We ran LAK on PbSiP2 in I-42d and found that its mean atomic volume is 23.9 Å^3/atom.
When rhombohedral InGa<sub>3</sub>Al<sub>2</sub>N<sub>6</sub> in R3 (-3% equibiaxial strain in (11-20)) is calculated with HSE06@PBE, the calculated lowest direct bandgap is 3.394 eV.
When trigonal PbHgSe<sub>2</sub> in P-3m1 is calculated with r²SCAN, the calculated bandgap energy is 0.00 eV.
We ran PBEsol on tetragonal Ru<sub>8</sub>Al in I4/mmm and found that its density ρ is 11.33 g/cm^3, its average nearest-neighbor distance ⟨d<sub>NN</sub>⟩ is 2.548 Å, its a is 9.386 Å, its cell parameter along the c axis is 2.781 Å and its mean first-shell distance at the Ru site is 2.725 Å.